Calculated properties

We ran HISS on Hf$_{3}$Zr$_{3}$C$_{2}$N$_{4}$ (space group P3m1) and found that its DOS within ~0.4 eV of E$_{F}$ is 0.210 states/eV per atom.
We ran HSE06 on a (11-20) slab of IrCo$_{2}$Pt (space group R-3m) (5.3 Å thick) and found that its DOS within ~0.2 eV of E$_{F}$ is 0.168 states/eV per atom, its spin polarisation of the electronic states near the Fermi level is -19.05 % and its largest atomic spin magnetic moment is 2.373 μ_B.
We ran HSE06 on the (110) surface of Fe5Co3PtNi (space group P4mm) (7.7 Å film) and found that its calculated VBM–CBM gap is 0.00 eV.
When a Ta$_{\mathrm{Nb}}$ center in Hf$_{2}$NbS$_{3}$Te$_{3}$ (space group P3m1) (sublattice concentration 1/4) is calculated with rVV10, the DOS within ~0.4 eV of E$_{F}$ is 0.455 states/eV per atom.